Simulation summary

Experiment gives GaSe (phase not stated) an ionisation energy of 5.4 eV. According to r²SCAN+D3(BJ)-ATM, a free-standing 2D crystal of δ-GaSe (#186) (number of layers: 3) has an ionization energy of 5.57 eV. According to DFT (PBE), a (0001) film of Si3N4 (about 7 Å thick, with P for the outermost N) has an ionization energy of 5.94 eV. At the DFT (PBEsol) level, ordered Hg0.5Zn0.5S(11-20) (#156) (t_film = 3.9 Å) shows an ionization energy of 6.08 eV. At the DFT (PBE) level, ordered Ga0.5Sc0.5N(11-20) (#160) (t_film = 5.0 Å) shows an ionization energy of 4.25 eV. At the DFT (PBEsol) level, a (001)-oriented slab of ZrO2 (approx. thickness 8 Å, Ge instead of the outermost Zr) shows an ionization energy of 7.03 eV. According to r2SCAN meta-GGA, ThCr2Si2-type BaRu2As2(101) (t_film = 4.0 Å) has an ionization energy of 4.33 eV. At the DFT-LDA level, a free-standing 2D crystal of GeSb2Se4 (#160) (1 layer thick) (remark: doubtful) shows an ionization energy of 4.98 eV. At the DFT (PBEsol) level, the (0001) surface of Li2MnO2 (P-3m1) (5.2 Å film) shows an ionization energy of 1.70 eV. According to PBEsol+D3(BJ), the (010) surface of In3PAsSb (Imm2) (4.4 Å film) has an ionization energy of 4.72 eV. At the DFT (PBE) level, ordered Cd0.5Hg0.5Te(11-20) (#156) (t_film = 4.6 Å) shows an ionization energy of 5.31 eV. At the DFT-LDA level, a sheet of NiBr2 (R-3m) (3 layers) shows an ionization energy of 6.04 eV. According to DFT (PBEsol), a free-standing 2D crystal of AlB3P4 has an ionization energy of 5.27 eV. At the PBE+D3(BJ) level, alpha-quartz GeO2(0001) (t_film = 9.5 Å) shows an ionization energy of 8.05 eV. At the DFT (PBE) level, a (001) film of MgO (about 8 Å thick) shows an ionization energy of 5.16 eV. At the DFT (PBE) level, ordered Ge0.5Si0.5O2(001) (#14) (t_film = 4.7 Å) shows an ionization energy of 8.16 eV. According to PBE+D3, a free-standing 2D crystal of ε-InSe (#187) (1 layer thick) has an ionization energy of 5.96 eV. At the PBE+rVV10L level, the (100) surface of cubic GeTe (Fm-3m) (12.0 Å film) shows an ionization energy of 4.16 eV. According to r2SCAN meta-GGA, m-HfO2(001) (t_film = 10.4 Å) (remark: doubtful: the cells may differ in a second way, such as a distortion that only some of them made, so their differences needn't come from the stated change) has an ionization energy of 7.40 eV. According to DFT (PBEsol), TiSiN2O(010) (#9) (t_film = 5.8 Å) has an ionization energy of 5.29 eV. According to DFT (PBE), Cs2AgCuO2(010) (#12) (t_film = 8.9 Å) has an ionization energy of 2.63 eV. At the DFT (PBEsol) level, the (001) surface of diamond cubic Si (Fd-3m) (5.4 Å film, hydrogen-capped) shows an ionization energy of 5.36 eV. At the HSE06@PBE level, a free-standing 2D crystal of Bi2Te3 shows an ionization energy of 5.58 eV. At the WC level, β-SiC(110) (7.7 Å slab, dangling bonds saturated with H) shows an ionization energy of 5.14 eV. At the HSE06@PBE level, beta-Lu2Si2O7(110) (t_film = 15.8 Å) shows an ionization energy of 8.04 eV.